First-principles data

scandium uranium sulfide (Sc2US4) [#63] was studied in r2SCAN meta-GGA, where its density of states at the Fermi energy including spin-orbit interaction equals 0.34 per eV per atom.